Calculations on an O atom (bonded to 2 Ga and 1 Zn; to 3 Ga and 1 Zn without the defect; 2.49 Å from the defect) at an O vacancy holding one H (charge +1; as H on metal; the missing O was bonded to 1 In, 2 Ga and 1 Zn; nearest metals Ga at 1.8 Å, Ga at 2.1 Å, In at 2.2 Å, Zn at 2.4 Å and Zn at 3.6 Å) in non-crystalline In–Ga–Zn oxide with [In]:[Ga]:[Zn] = 1:2:1 with r²SCAN (remark: such values missed their lab check; a learned potential made the glass) yield a quadrupole coupling C_Q of ¹⁷O of -5.53 MHz and a field-gradient asymmetry η of 0.59.